Calculated properties

RbKZnSn (space group P2<sub>1</sub>/m), +3.6% (001) biaxial strain, out-of-plane dimension fixed / HSE / energy relative to the unstrained structure: 7.995 meV/atom / mean in-plane stress (negative in compression): 0.852 GPa
alpha-PbO<sub>2</sub>, +2.4% shear deformation between [001] and [100] / GGA-PBEsol / energy relative to the unstrained structure: 1.195 meV/atom / τ: 1.162 GPa
GaAl<sub>2</sub>P<sub>3</sub> (space group I-4m2), (001)-plane biaxial strain: -1% / r²SCAN / energy relative to the unstrained structure: 1.926 meV/atom / mean in-plane stress (negative in compression): -1.484 GPa
Al<sub>2</sub>PAsO<sub>8</sub> (space group Cmmm), +1.2% shear deformation between [001] and [100] / r²SCAN / energy relative to the unstrained structure: 0.942 meV/atom / τ: 2.962 GPa
chalcopyrite AgAlTe<sub>2</sub>, uniaxially strained by +1.6% along [110], zero transverse strain / r²SCAN / energy relative to the unstrained structure: 1.798 meV/atom / uniaxial tensile stress (negative in compression): 1.155 GPa
SiGe (space group Imm2), -2.4% biaxial strain in the (001) plane, other dimensions held / PET-OMat-S (machine-learned potential) / energy relative to the unstrained structure: 14.62 meV/atom / mean in-plane stress (negative in compression): -4.409 GPa
GeSi3 (space group P-4m2), +1.5% biaxial strain in the (001) plane, other dimensions held / Tersoff (force field) / energy relative to the unstrained structure: 5.866 meV/atom / mean in-plane stress (negative in compression): 2.944 GPa
scheelite SrWO<sub>4</sub> (space group I4<sub>1</sub>/a), uniaxially strained by +1.5% along [110], zero transverse strain / MACE-MPA-0 (machine-learned potential) / energy relative to the unstrained structure: 1.215 meV/atom / uniaxial tensile stress (negative in compression): 1.631 GPa